- initially bare Si(100), with buckled dimers (p(2×2)), then modified (added F: 10.2 per nm²), recoil ejection of F from the surface, kick along the outward normal to the F atom, which has 1 F-Si bond to the surface and is outermost, 1.18 nm² cell at 0 K: r2SCAN molecular dynamics (remark: this method missed its lab check on differences between elements' cohesive energies) minimum recoil kinetic energy needed to escape the surface 6.73 eV, threshold recoil energy divided by the unrelaxed removal energy 1.17